| Compound | Symmetry | Case | Method | Lattice constant a [Å] | Lattice constant b [Å] | Lattice constant c [Å] | Mean distance from the doped site to its 6 nearest neighbours [Å] | Change in volume per atom [%] |
|---|---|---|---|---|---|---|---|---|
| ordered Hf₀.₆Ti₀.₄C | C2/m, no. 12 | silver replacing titanium, 1 out of 6 | DFT-r2SCAN | 5.596 | 16.02 | 3.213 | 2.400 | 1.512 |